Simulation summary

Within rev-vdW-DF2, an ordered monolayer of the carboxylic acid C12H22O2 (R-COOH → RCOO* + ½ H2, R = undec-10-enyl) on unmodified copper (111) (molecules packed at 3.64 per nm², 1 to a cell) (remark: this kind of calculation missed its lab check; such changes were mostly too negative) is found to have a work function change upon coating of -0.67 eV.